DFT results

Calculations on a sheet of Bi2Se2Te (-1% biaxial strain in its plane) with PBE yield a strain energy of 1.784 meV per atom and a mean in-plane 2D stress (positive = tensile) of -0.783 N/m.